DFT results

* Y<sub>3</sub>CuAg<sub>2</sub> in P4/mmm: HSE06 volume per atom 23 Å³ per atom
* SrAgSi in P6<sub>3</sub>/mmc, As<sub>Si</sub>, sublattice concentration 1/8: MS-PBEl N(E) within ~0.4 eV of E<sub>F</sub> 0.618 states/eV per atom
* Sc<sub>3</sub>Cu in Immm: HISS N(E) within ~0.2 eV of E<sub>F</sub> 0.671 states/eV per atom, mean carrier speed at the Fermi energy 3.852 10⁵ m/s
* lithia in Pnma: HSE06 computed largest E<sub>g</sub> near the Fermi energy 7.512 eV, computed HOMO-LUMO gap 7.512 eV; vs measured: Li2O (Fm-3m): band gap 8.0 eV (single crystal)
* Nb2W2Mo in Fmm2, (110) surface, 7.8 Å film: HSE06 E<sub>vac</sub> − E<sub>F</sub> 4.0 eV
* YNbSi in I4/mmm, (100) surface, 7.9 Å film: HSE06 E<sub>vac</sub> − E<sub>F</sub> 3.5 eV
* SnPt<sub>3</sub>S<sub>4</sub>Se<sub>4</sub> in P3m1, Va<sub>Se</sub> (q = 0) (site 2 of 4), 36-atom supercell: rVV10 N(E) within ~0.4 eV of E<sub>F</sub> 0.238 states/eV per atom
* Ca<sub>2</sub>CoC in I-42d, Ti<sub>Ca</sub>, sublattice concentration 1/12: r2SCAN substitution energy 0.5 eV